Simulation summary

With r²SCAN+rVV10, we obtain for K2MgZnF6 (Fm-3m) a m*_DOS,e of 0.53 mₑ, a hole density-of-states effective mass of 25.70 mₑ, a minimum energy separation to the next conduction band for states near the CBM of 3.50 eV, a minimum directional electron effective mass of 0.54 mₑ, a m*e along the heaviest axis of 0.54 mₑ and an energy of the lowest opposite-spin conduction state above the conduction band minimum of 0.00 eV.

Calculations on IrTaO4 (I4_1md) with r²SCAN+rVV10 yield a m*_DOS,e of 6.86 mₑ, a hole density-of-states effective mass of 2.01 mₑ, a minimum energy separation to the next conduction band for states near the CBM of 0.12 eV, a minimum directional electron effective mass of 1.49 mₑ, a m*e along the heaviest axis of 2.94 mₑ and an energy of the lowest opposite-spin conduction state above the conduction band minimum of 0.00 eV.

With r²SCAN+rVV10, we obtain for beryllium diphosphide (BeP2) (C2/c) a m*_DOS,e of 1.30 mₑ, a hole density-of-states effective mass of 0.92 mₑ, a minimum energy separation to the next conduction band for states near the CBM of 0.06 eV, a minimum directional electron effective mass of 0.39 mₑ, a m*e along the heaviest axis of 0.57 mₑ and an energy of the lowest opposite-spin conduction state above the conduction band minimum of 0.00 eV.

Calculations on MgSeO4 (Cmcm) with r2SCAN yield a m*_DOS,e of 0.55 mₑ, a hole density-of-states effective mass of 3.27 mₑ, a minimum energy separation to the next conduction band for states near the CBM of 1.08 eV, a minimum directional electron effective mass of 0.41 mₑ, a m*e along the heaviest axis of 0.68 mₑ and an energy of the lowest opposite-spin conduction state above the conduction band minimum of 0.00 eV.

With a calculation of effective masses (r²SCAN on HSE06's structure, without spin-orbit coupling), we obtain for ordered Mg0.75Hg0.25S (P-43m) a m*_DOS,e of 0.24 mₑ, a hole density-of-states effective mass of 5.28 mₑ, a mean hole effective mass mh* of 1.35 mₑ, a minimum energy separation to the next conduction band for states near the CBM of 1.73 eV, a minimum directional electron effective mass of 0.24 mₑ and a m*e along the heaviest axis of 0.24 mₑ.

Calculations on Bi4As2S3 (P-3m1) with r2SCAN yield a m*_DOS,e of 0.35 mₑ, a hole density-of-states effective mass of 2.30 mₑ, an averaged hole mass from the r2SCAN meta-GGA of 0.41 mₑ, a minimum energy separation to the next conduction band for states near the CBM of 0.47 eV, a minimum directional electron effective mass of 0.10 mₑ and an energy of the lowest opposite-spin conduction state above the conduction band minimum of 0.00 eV.

Calculations on Sm3SbO3 (C2/m) with r²SCAN+rVV10 yield a m*_DOS,e of 3.57 mₑ, a hole density-of-states effective mass of 1.51 mₑ, a minimum energy separation to the next conduction band for states near the CBM of 0.18 eV, a minimum directional electron effective mass of 1.35 mₑ, a m*e along the heaviest axis of 4.95 mₑ and an energy of the lowest opposite-spin conduction state above the conduction band minimum of 0.00 eV.

With a calculation of effective masses (r²SCAN on HSE06's structure, without spin-orbit coupling), we obtain for Ca2InPN4 (Pmn21) a m*_DOS,e of 0.31 mₑ, a hole density-of-states effective mass of 4.44 mₑ, a mean hole effective mass mh* of 2.79 mₑ, a minimum energy separation to the next conduction band for states near the CBM of 1.27 eV, a minimum directional electron effective mass of 0.19 mₑ and a m*e along the heaviest axis of 0.43 mₑ.

Calculations on InGaS3 (P61) with r²SCAN+rVV10 yield a m*_DOS,e of 0.26 mₑ, a hole density-of-states effective mass of 7.11 mₑ, a minimum energy separation to the next conduction band for states near the CBM of 0.34 eV, a minimum directional electron effective mass of 0.25 mₑ, a m*e along the heaviest axis of 0.27 mₑ and an energy of the lowest opposite-spin conduction state above the conduction band minimum of 0.00 eV.

With r²SCAN+rVV10, we obtain for SrHf(BO3)2 (R-3) a m*_DOS,e of 1.62 mₑ, a hole density-of-states effective mass of 4.49 mₑ, a minimum energy separation to the next conduction band for states near the CBM of 0.44 eV, a minimum directional electron effective mass of 1.26 mₑ, a m*e along the heaviest axis of 2.32 mₑ and an energy of the lowest opposite-spin conduction state above the conduction band minimum of 0.00 eV.

With r²SCAN+rVV10, without spin-orbit coupling, at 300 K, we obtain for GeTeS (P2_1/c) a m*_DOS,e of 1.77 mₑ and a hole density-of-states effective mass of 4.08 mₑ.

Calculations on BaBiO2Cl (Cmcm) with r²SCAN+rVV10 yield a m*_DOS,e of 1.85 mₑ, a hole density-of-states effective mass of 5.79 mₑ, a minimum energy separation to the next conduction band for states near the CBM of 0.52 eV, a minimum directional electron effective mass of 0.50 mₑ, a m*e along the heaviest axis of 2.85 mₑ and an energy of the lowest opposite-spin conduction state above the conduction band minimum of 0.00 eV.

Calculations on Ba2Sc2O5 (Pbam) with r2SCAN yield a m*_DOS,e of 1.14 mₑ, a hole density-of-states effective mass of 7.78 mₑ, a minimum energy separation to the next conduction band for states near the CBM of 0.04 eV, a minimum directional electron effective mass of 0.74 mₑ, a m*e along the heaviest axis of 1.89 mₑ and an energy of the lowest opposite-spin conduction state above the conduction band minimum of 0.00 eV.

With r²SCAN+rVV10, we obtain for NaScHfO4 (Pmc2_1) a m*_DOS,e of 1.90 mₑ, a hole density-of-states effective mass of 3.12 mₑ, a minimum energy separation to the next conduction band for states near the CBM of 0.03 eV, a minimum directional electron effective mass of 0.65 mₑ, a m*e along the heaviest axis of 8.55 mₑ and an energy of the lowest opposite-spin conduction state above the conduction band minimum of 0.00 eV.

Calculations on TbCuTe2 (P3m1) with r2SCAN yield a m*_DOS,e of 1.50 mₑ, a hole density-of-states effective mass of 0.97 mₑ, a minimum energy separation to the next conduction band for states near the CBM of 1.70 eV, a minimum directional electron effective mass of 0.42 mₑ, a m*e along the heaviest axis of 1.02 mₑ and an energy of the lowest opposite-spin conduction state above the conduction band minimum of 0.00 eV.

With r²SCAN+rVV10, we obtain for hexagonal InGaO3 a m*_DOS,e of 0.22 mₑ, a hole density-of-states effective mass of 7.78 mₑ, a minimum energy separation to the next conduction band for states near the CBM of 1.93 eV, a minimum directional electron effective mass of 0.22 mₑ, a m*e along the heaviest axis of 0.23 mₑ and an energy of the lowest opposite-spin conduction state above the conduction band minimum of 0.00 eV.

With r2SCAN, we obtain for Cu4Mo5O17 (P-1) a m*_DOS,e of 5.57 mₑ, a hole density-of-states effective mass of 5.29 mₑ, a minimum energy separation to the next conduction band for states near the CBM of 0.01 eV, a minimum directional electron effective mass of 2.84 mₑ, a m*e along the heaviest axis of 17.86 mₑ and an energy of the lowest opposite-spin conduction state above the conduction band minimum of 0.00 eV.

With r²SCAN+rVV10, we obtain for Nd3Au3Bi4 (I-43d) a m*_DOS,e of 0.63 mₑ, a hole density-of-states effective mass of 7.19 mₑ, a minimum energy separation to the next conduction band for states near the CBM of 0.00 eV, a minimum directional electron effective mass of 0.20 mₑ, a m*e along the heaviest axis of 0.20 mₑ and an energy of the lowest opposite-spin conduction state above the conduction band minimum of 0.00 eV.

Calculations on mercury tetraborate (HgB4O7) (Pmn2_1) with a calculation of effective masses (r²SCAN on HSE06's structure, without spin-orbit coupling) yield a m*_DOS,e of 0.73 mₑ, a hole density-of-states effective mass of 6.65 mₑ, a mean hole effective mass mh* of 3.93 mₑ, a minimum energy separation to the next conduction band for states near the CBM of 0.41 eV, a minimum directional electron effective mass of 0.72 mₑ and a m*e along the heaviest axis of 0.87 mₑ.

With r²SCAN+rVV10, we obtain for margarosanite (Ca2PbSi3O9) a m*_DOS,e of 1.40 mₑ, a hole density-of-states effective mass of 8.10 mₑ, a minimum energy separation to the next conduction band for states near the CBM of 0.39 eV, a minimum directional electron effective mass of 0.61 mₑ, a m*e along the heaviest axis of 3.91 mₑ and an energy of the lowest opposite-spin conduction state above the conduction band minimum of 0.00 eV.

With r2SCAN, we obtain for geikielite (magnesium titanium trioxide) a m*_DOS,e of 18.39 mₑ, a hole density-of-states effective mass of 15.04 mₑ, a minimum energy separation to the next conduction band for states near the CBM of 0.03 eV, a minimum directional electron effective mass of 4.09 mₑ, a m*e along the heaviest axis of 12.62 mₑ and an energy of the lowest opposite-spin conduction state above the conduction band minimum of 0.00 eV.

With r2SCAN, we obtain for SrTm2S4 (Pnma) a m*_DOS,e of 0.57 mₑ, a hole density-of-states effective mass of 1.39 mₑ, a minimum energy separation to the next conduction band for states near the CBM of 0.31 eV, a minimum directional electron effective mass of 0.29 mₑ, a m*e along the heaviest axis of 1.03 mₑ and an energy of the lowest opposite-spin conduction state above the conduction band minimum of 0.00 eV.

With a calculation of effective masses (r²SCAN on HSE06's structure, without spin-orbit coupling), we obtain for barium copper tin sulfide (BaCu2SnS4) (P3_121) a m*_DOS,e of 0.18 mₑ, a hole density-of-states effective mass of 1.47 mₑ, a mean hole effective mass mh* of 1.24 mₑ, a minimum energy separation to the next conduction band for states near the CBM of 0.77 eV, a minimum directional electron effective mass of 0.19 mₑ and a m*e along the heaviest axis of 0.21 mₑ.

With r²SCAN+rVV10, we obtain for GaCrTeO6 (P42nm) a m*_DOS,e of 0.78 mₑ, a hole density-of-states effective mass of 6.90 mₑ, a minimum energy separation to the next conduction band for states near the CBM of 0.75 eV, a minimum directional electron effective mass of 0.71 mₑ, a m*e along the heaviest axis of 0.88 mₑ and an energy of the lowest opposite-spin conduction state above the conduction band minimum of 0.00 eV.

Calculations on AgBiO2 (P2_1/m) with r2SCAN yield a m*_DOS,e of 0.50 mₑ, a hole density-of-states effective mass of 2.97 mₑ, an averaged hole mass from the r2SCAN meta-GGA of 1.47 mₑ, a minimum energy separation to the next conduction band for states near the CBM of 1.43 eV, a minimum directional electron effective mass of 0.40 mₑ and a m*e along the heaviest axis of 0.62 mₑ.

Calculations on GdBiS3 (Pnma) with r²SCAN+rVV10 yield a m*_DOS,e of 1.15 mₑ, a hole density-of-states effective mass of 1.89 mₑ, a minimum energy separation to the next conduction band for states near the CBM of 0.01 eV, a minimum directional electron effective mass of 0.55 mₑ, a m*e along the heaviest axis of 1.75 mₑ and an energy of the lowest opposite-spin conduction state above the conduction band minimum of 0.00 eV.

Calculations on La3CdAlS7 (P6_3) with a calculation of effective masses (r²SCAN on HSE06's structure, without spin-orbit coupling) yield a m*_DOS,e of 1.99 mₑ, a hole density-of-states effective mass of 4.14 mₑ, a mean hole effective mass mh* of 2.42 mₑ, a minimum energy separation to the next conduction band for states near the CBM of 0.19 eV, a minimum directional electron effective mass of 1.02 mₑ and a m*e along the heaviest axis of 2.52 mₑ.

Calculations on TbCl2F (C2/c) with r2SCAN yield a m*_DOS,e of 3.25 mₑ, a hole density-of-states effective mass of 5.60 mₑ, a minimum energy separation to the next conduction band for states near the CBM of 0.06 eV, a minimum directional electron effective mass of 1.22 mₑ, a m*e along the heaviest axis of 3.98 mₑ and an energy of the lowest opposite-spin conduction state above the conduction band minimum of 0.00 eV.

With r2SCAN, we obtain for Y2Te5O13 (P-1) a m*_DOS,e of 3.03 mₑ, a hole density-of-states effective mass of 3.87 mₑ, a minimum energy separation to the next conduction band for states near the CBM of 0.07 eV, a minimum directional electron effective mass of 1.29 mₑ, a m*e along the heaviest axis of 4.71 mₑ and an energy of the lowest opposite-spin conduction state above the conduction band minimum of 0.00 eV.

Calculations on CaPbTe2 (R-3m) with r2SCAN yield a m*_DOS,e of 0.40 mₑ, a hole density-of-states effective mass of 0.29 mₑ, an averaged hole mass from the r2SCAN meta-GGA of 0.32 mₑ, a minimum energy separation to the next conduction band for states near the CBM of 0.23 eV, a minimum directional electron effective mass of 0.24 mₑ and a m*e along the heaviest axis of 1.04 mₑ.

With r²SCAN+rVV10, without spin-orbit coupling, at 300 K, we obtain for AgAlTeS (Cc) a m*_DOS,e of 0.18 mₑ and a hole density-of-states effective mass of 0.85 mₑ.

Calculations on BaCu2GeS4 (P3_121) with r2SCAN yield a m*_DOS,e of 0.29 mₑ, a hole density-of-states effective mass of 1.52 mₑ, a minimum energy separation to the next conduction band for states near the CBM of 0.51 eV, a minimum directional electron effective mass of 0.30 mₑ, a m*e along the heaviest axis of 0.31 mₑ and an energy of the lowest opposite-spin conduction state above the conduction band minimum of 0.00 eV.